Formula & Symmetry & Theory & Calculated band gap energy E$_{g}$ from DD-RSH-CAM [eV] & measured \\
\hline
BaB2O4 & Aea2 & DD-RSH-CAM & 9.02 & BaB2O4 (R3c): band gap = 6.2 eV (direct) \\
Cs2MgS3 & P-1 & DD-RSH-CAM & 4.69 & - \\
Cs8Pb7SnO12 & P1 & DD-RSH-CAM & 4.25 & - \\
Al2Te3 & I-42d & DD-RSH-CAM & 4.86 & Al2Te3 (hexagonal, P63mc): band gap = 2.3 eV \\